DFT results

BaAgScS₃ (Pnma, orthorhombic), substitutional fluorine impurity at the sulfur site (F(S)), site 4c at 0.41 0.25 0.07 by HSE06 => charge-state transition level (+/0) referenced to the VBM 1.84 eV, charge-state transition level (+/0) under the CBM 0.04 eV